DFT results

Q: What does HSE give for Cs₂SrTa₂O₇ (R3̄m)?
A: The theoretical band gap is 5.33 eV.

Task: estimate the GGA-PBEsol result for SnSbTe (P3m1).
Answer: theoretical band gap 0.00 eV